Simulation summary

When monoclinic PbVO4 in C2/c, No. 15 is calculated with r2SCAN+U, the magnetic moment per atom is 0.0 μB per atom.
We ran r2SCAN+rVV10 on cubic K2TlBiSe3 in P213, No. 198 and found that its magnetic moment per atom is 0.0 μB per atom.
When rhombohedral YHfN in R-3m, No. 166 is calculated with r²SCAN, the magnetic moment per atom is 0.0 μB per atom.
When CeAl2N3 in Cmc21 is calculated with r²SCAN (remark: the magnetic order is undecided), the magnetic moment per atom is 0.0 μB per atom.
When tetragonal Ti3Os5Ge2 in I4/m, No. 87 is calculated with r²SCAN, the magnetic moment per atom is 0.0 μB per atom.
When tetragonal LiCu2TaS4 in P-42m, No. 111 is calculated with r2SCAN+rVV10, the magnetic moment per atom is 0.0 μB per atom.
We ran r²SCAN on monoclinic Mn4AlSn2Sb2 in P2/m, No. 10 and found that its magnetic moment per atom is 0.0 μB per atom.
We ran HSE06 on tetragonal CdNi2O4 in I41/amd, No. 141 (remark: the magnetic order is undecided) and found that its magnetic moment per atom is 0.0 μB per atom.